Simulation summary

When K3H(BH4)2 (P-3m1) is calculated with r2SCAN+rVV10, the formation energy is -0.43 eV per atom.